Computed values

r2SCAN with a full core hole predicts that an O atom (neighbours Ga at 1.86 Å (which has 4 O), Ga at 1.91 Å (4 O), Ga at 2.06 Å (5 O); 1.6 Å from the defect) at an O vacancy (charge +2; the missing O was bonded to 2 Ga and 1 Zn; nearest metals Ga at 2.0 Å, Ga at 2.1 Å, Zn at 2.5 Å, Ga at 3.6 Å and Zn at 3.7 Å) in a-Ga-Zn-O (cation ratio Ga:Zn = 5:1) (remark: such values missed their lab check; a learned potential made the glass) has a shift in the O K-edge absorption threshold with respect to the same atom without the defect of 0.41 eV and an O K-edge XAS centroid shift vs. the same atom in the defect-free structure of -0.27 eV.
HSE06 hybrid DFT gives the Ca_{Al}–H_{i} pair in corundum (aluminium oxide) (charge +1, spin 1/2, about C1 symmetry, nucleus: H with 1 O at 0.99 Å and 1 Ca at 2.15 Å, part of the defect, 6.02 Å from the atom with the most spin) a smallest-magnitude principal value of the ¹H hyperfine tensor of -0.48 MHz, a middle principal ¹H HFC value by magnitude of -0.79 MHz and a largest-magnitude eigenvalue of A(¹H) of 1.50 MHz.
ωB97X-D3(BJ) gives the transition state of the gas-phase protolysis Pt(CH3)2(cod) + CH3CH2OH → Pt(CH3CH2O)(CH3)(cod) + CH4 (singlet path; cod: 1,5-cyclooctadiene) a magnitude of ν_imag of 1375 1/cm and a net Hirshfeld charge on the first reactant moiety of 0.18 e.
DD-r2SCAN gives the W_{In}–V_{Zn} pair in indium gallium zinc oxide (No. 10) (ordered-cation cell, In site, coordination number 6 (O), d_avg = 2.19 Å, M = 1 μB (q = +2), M = 0 μB (q = +1)) a (2+/+) thermodynamic transition level above the valence band edge of 1.07 eV and a (2+/+) thermodynamic transition level below the conduction band edge of 3.01 eV.
r2SCAN ΔSCF on r2SCAN+rVV10 geometries predicts that a C atom (in C6H14N; bonded to 3 H and C; one of 4 alike) of the adsorbed product of the step SiH3(NiPr2) → SiH3* + NiPr2* on clean TiN(100) slab (at a coverage of 0.86/nm²) (remark: not checked against measurements; the product may have lower forms; the hole is probably overscreened in this small cell) has a C 1s binding energy shift with respect to C bound to 3 H and another C in gaseous SiH3(NiPr2) (adsorbate-free surface's work function added) of -2.26 eV and a screening contribution to the C 1s binding energy shift with respect to C bound to 3 H and C in gaseous SiH3(NiPr2) (adsorbate-free surface work function added) of -1.80 eV.
HSE06 on r2SCAN+rVV10 geometries gives antipolar orthorhombic (Pbca) Hf0.5Zr0.5O2 with Sc on 12.5% of the cation sites and Mo on 6.25% of the cation sites (stress-free, one quasi-random Hf13Zr13Sc4Mo2O64 cell) (remark: not checked against measurements) an energy above the polar orthorhombic phase (Pca2_1) of 4.8 meV per formula unit.
LAK on r2SCAN geometries predicts that a Zn atom (bonded to 4 O; 3.35 Å from the defect) at interstitial H (charge -1; as H on metal; nearest metals Ga at 1.6 Å, Ga at 2.7 Å, Ga at 2.9 Å, Zn at 3.2 Å and Zn at 3.4 Å) in non-crystalline In–Ga–Zn oxide with [In]:[Ga]:[Zn] = 1:2:1 (remark: such values missed their lab check; a learned potential made the glass; usually not the lowest form at this charge) has a ⁶⁷Zn NQCC (C_Q) of 28.7 MHz.
optB88-vdW//rev-vdW-DF2 gives NiCl2 adsorbed on Ni-terminated δ-Ni2Si(100) (axes b < a < c) precovered with 7.6 CH3 per nm² (1.05 nm² cell) (remark: the same calculation in rev-vdW-DF2 missed its lab check on clean surfaces; the search may have missed a lower arrangement of the layer) an adsorption energy, with more negative values meaning stronger binding of -1.50 eV and an adsorption energy difference from the bare surface (positive if weaker) of 2.29 eV.
ωB97M-V/SMD//B3LYP-D4 predicts that the aqueous cleavage of the Si-O bond of Si(OSiH3)F2-OSiH3 (a cluster model of SiO2) by H3PO4 (2 further explicit waters, etchant at 1 mol/L, associative path) (remark: this method missed its lab check) has a Gibbs free energy of activation ΔG‡ at 25 °C for the greatest climb from the reactants or any previously reached minimum of 59.2 kJ/mol, a log10(k_Eyring/s⁻¹) per bond at 25 °C with 1 mol/L etchant of 2.4 and a decimal logarithm of the second-order Eyring rate coefficient per bond in dm³ mol⁻¹ s⁻¹ at 25 °C and infinite dilution of 2.4.
RPBE//rev-vdW-DF2 gives Al(EtCp) adsorbed on Al-terminated NiAl(100) (remark: the same calculation in rev-vdW-DF2 missed its lab check on binding energies; an adsorbate's ring lies on the surface, and has nearly left its metal) a free energy of adsorption with harmonic vibrational contributions at 200 °C and 10 Pa of 0.33 eV, a free energy of adsorption with harmonic vibrational contributions at 300 °C and 10 Pa of 0.65 eV and a free energy of adsorption with harmonic vibrational contributions at 400 °C and 10 Pa of 0.96 eV.
DD-r2SCAN predicts that the Cd_{Ga}–Si_{Ga} pair in gallium(III) phosphide (most stable geometry for each charge state) (remark: not checked against measurements) has a minimum principal component of the elastic dipole tensor for q = 0 (positive = expansive) of 2.4 eV, a median of the three elastic dipole tensor eigenvalues for the defect with charge 0 (positive when the crystal tends to expand) of 2.9 eV and a highest principal component of the elastic dipole tensor, P_max (charge state 0, positive for expansion of the host) of 3.1 eV.
rev-vdW-DF2//r2SCAN+rVV10 gives initially adsorbate-free monoclinic WO3(001) after uptake of 5.5 HF per nm² (1.08 nm² supercell) a vacuum potential energy step change from the unmodified surface, relative to the deep-slab potential of -0.01 eV.